Simulation summary

PBEsol predicts that Mg2LiAlSe4 in I-42m (remark: without LO-TO splitting) has a highest-frequency Γ mode without LO–TO splitting of 357 cm^-1. rVV10 predicts that P in P2/m has an incompressibility of 33 GPa. Experimentally, P (red) has a bulk modulus of 10.9 GPa (298 K). r2SCAN+D3(BJ) gives C8H6O4 in P-1 a lowest q = 0 optical phonon frequency ν_opt (minus sign if imaginary) of 68.62 cm^-1. PET-OMat-S (machine-learned potential) gives Fe2Co3In in C2/m an atomic volume of 12.8 Å³ per atom. rVV10 predicts that Nb3VS8 in P-6m2 has an atomic volume of 19.4 Å³ per atom. PBEsol gives Mg2ZnSnO4 in C2/m (remark: doubtful: it relaxed to a cell whose proportions differ from the given one's by over 8%) an imaginary refractive index (193 nm) of 1.070. DSH predicts that Kr in Im-3m has a calculated lowest direct bandgap of 12.47 eV. Measurements on Kr (solid, Fm-3m) find a band gap of 11.7 eV (from Wannier series limit, n=2 and 3 lines, optical exciton series). PBEsol predicts that BeAu2GeO4 in I-4 has an atomic volume of 11.9 Å³ per atom.